First-principles data

| Formula | Space group | System | Method | Remark | Result |
|---|---|---|---|---|---|
| Zr<sub>2</sub>Si | I4/mcm | dilute Ga dopant | r²SCAN | it replaces Si; with a chemical potential of -2.48 eV for the replaced atom | E<sub>sol</sub> relative to the pure solute element -1.59 eV |
| Ti3SiC2 | P63/mmc | dilute Au solute | r²SCAN | it replaces Si; with a chemical potential of -0.65 eV for the replaced atom | E<sub>sol</sub> relative to the pure solute element 0.08 eV |
| kotulskite (PdTe) | P63/mmc | dilute Mn solute | r²SCAN | it replaces Pd; with a chemical potential of -0.49 eV for the replaced atom | E<sub>sol</sub> relative to the pure solute element -0.57 eV |
| L12 Mn<sub>3</sub>Ge | Pm-3m | dilute Pt dopant | r²SCAN | it replaces Ge; with a chemical potential of -0.48 eV for the replaced atom | E<sub>sol</sub> relative to the pure solute element -1.19 eV |
| monoclinic MoTe<sub>2</sub> | - | dilute Mg dopant | r2SCAN+rVV10 | it replaces Mo; with a chemical potential of -0.87 eV for the replaced atom | E<sub>sol</sub> relative to the pure solute element -0.06 eV |
| fluorite-type CoSi<sub>2</sub> | Fm-3m | dilute Cr dopant | r²SCAN | it replaces Si; with a chemical potential of -0.25 eV for the replaced atom | E<sub>sol</sub> relative to the pure solute element 0.67 eV |
| ZrGe<sub>2</sub> | Cmcm | dilute Ru dopant | r²SCAN | it replaces Ge; with a chemical potential of -0.13 eV for the replaced atom | E<sub>sol</sub> relative to the pure solute element 0.64 eV |
| Ta | Im-3m | dilute Ti solute | r²SCAN | it replaces Ta | E<sub>sol</sub> relative to the pure solute element 0.23 eV; enthalpy of solution at saturation 0.23 eV; volume change ΔV -1.0 Å³ per solute atom; binding energy E<sub>b</sub> of the most strongly bound adjacent solute–vacancy pair 0.22 eV |
| Rh<sub>4</sub>Si<sub>5</sub> | P2<sub>1</sub>/m | dilute Ga dopant | r²SCAN | it replaces Si; with a chemical potential of -0.1 eV for the replaced atom | E<sub>sol</sub> relative to the pure solute element -0.26 eV |
| AlB<sub>2</sub> | P6/mmm | dilute Ga dopant | r²SCAN | it replaces Al; with a chemical potential of 0.0 eV for the replaced atom | E<sub>sol</sub> relative to the pure solute element 1.56 eV |
| Y4C5 | Pbam | dilute O solute on C's site | r²SCAN | with a chemical potential of -0.58 eV for the replaced atom | E<sub>sol</sub> relative to the pure solute element -5.60 eV |
| RuZr<sub>3</sub>O | Cmcm | dilute Al dopant | r²SCAN | it replaces Ru; with a chemical potential of -1.31 eV for the replaced atom | E<sub>sol</sub> relative to the pure solute element -0.77 eV |